GW (G₀W₀@r2SCAN) predicts that Rb2ThF6 (space group P-62m) has a calculated E_gap of 10.74 eV.